First-principles data

According to r2SCAN with independent particles and HSE06's gap, where absorption reaches 1 per μm, CuAu-I-type Ga2SbAs has a photon energy at which absorption reaches 1 per μm of 0.89 eV.

At the r2SCAN with independent particles and r2SCANh's gap, where absorption reaches 1 per μm level, La2Ti3O9 in P21/m (gap: own, wavelength: 589, thickness: 500) (remark: by direct transitions alone, 0.25 eV above the indirect gap) shows a photon energy at which absorption reaches 1 per μm of 3.79 eV.

At the r2SCAN+U with independent particles and r2SCAN+U's gap, where absorption reaches 1 per μm level, Ca3Y9Al18CrSiO48 in P1 shows a photon energy at which absorption reaches 1 per μm of 0.89 eV.

According to an independent-particle absorption spectrum (r2SCAN+rVV10, shifted to HSE06's gap), Tl4BaSe7 in P4/mbm (remark: by direct transitions alone, 0.37 eV above the indirect gap) has a photon energy at which absorption reaches 1 per μm of 1.51 eV.